DFT results

r2SCAN+D3(BJ) predicts that TaMo$_{2}$S$_{5}$Te (P3m1) has a ΔH$_{f}$ of -1.0 eV atom⁻¹. DFT (PBEsol) gives VCrIr$_{6}$ (P4/mmm) a ΔH$_{f}$ of -0.3 eV atom⁻¹.